DFT results

gaseous GaMeF, name: fluoro(methyl)gallium
functional: binary-encounter-Bethe (BEB) theory on Hartree-Fock orbitals with an ωB97M-V threshold
remark: not checked against measurements
electron-impact TICS at 70 eV: 6.57 Å²
electron-impact TICS at 100 eV: 6.64 Å²
electron-impact TICS at 200 eV: 5.67 Å²
electron-impact TICS at 500 eV: 3.65 Å²
electron-impact TICS at 1000 eV: 2.33 Å²